According to HSE06, La2GeMoO8 (I-4) has a calculated bandgap of 3.92 eV.

According to r2SCAN, SnWO4 (Pc) has a calculated bandgap of 2.64 eV. Experimentally, SnWO4 (β, P213) has an optical gap of 2.91 eV (powder, microcubes).